When TlLaSe$_{2}$ (space group R$\bar{3}$m, #166) is calculated with HSE06 under pressure (with r2SCAN+rVV10's cells and pressures), the dE_g/d ln V of the lowest direct gap (HSE06) is 1.93 eV.
When CaCu5-type YCo$_{5}$ is calculated with DFT (r2SCAN), the calculated density is 7.72 g cm⁻³, the cohesive energy of the solid is 4.70 eV/atom and the density of states at the Fermi energy is 1.353 per eV per atom. In experiments on it, the density is 7.58 g/cm³ (CaCu5 type).
When FeAl$_{2}$CrO$_{6}$ (space group R3, #146) is calculated with r2SCAN+U, the theoretical direct band gap is 2.33 eV.
We ran DFT (PBE) on Tm$_{3}$Lu$_{4}$Ir$_{2}$S$_{2}$ (space group Imm2, #44) and found that its volume per atom is 22.7 A^3/atom.
When CsPaTe$_{3}$ (space group Pm$\bar{3}$m, #221) is calculated with hybrid DFT (HSE06), the theoretical direct band gap is 0.91 eV.
We ran r2SCAN+U on Ba$_{2}$MnO$_{3}$ (space group P$\bar{1}$, #2) and found that its calculated density is 5.81 g cm⁻³ and its ΔE vs. competing phases is 22 meV per atom.
When La$_{2}$MnRhO$_{6}$ (space group P2$_{1}$/c, #14) is calculated with DFT (PBE), the volume per atom is 12.4 A^3/atom.
When cesium metavanadate (CsVO$_{3}$) (space group Pbcm, #57) is calculated with DFT (r2SCAN), the total magnetic moment per atom is 0.00 Bohr magnetons per atom.
When Sc$_{5}$NiSi$_{4}$ (space group Cmcm, #63) is calculated with DFT (r2SCAN), the enthalpy of formation is -0.79 eV/atom.
We ran DFT (PBE) on HoMo$_{6}$S$_{8}$ (space group R$\bar{3}$, #148) and found that its enthalpy of formation is -0.92 eV/atom.
When CsFeW$_{2}$O$_{8}$ (space group P$\bar{3}$m1, #164) is calculated with r2SCAN+U, the volume per atom is 19.2 A^3/atom.
We ran DFT (r2SCAN) on GdHfB$_{8}$ (space group Cmmm, #65) and found that its calculated density is 7.22 g cm⁻³, its ΔE vs. competing phases is 186 meV per atom, its cohesive energy of the solid is 6.47 eV/atom and its density of states at the Fermi energy is 0.15 per eV per atom.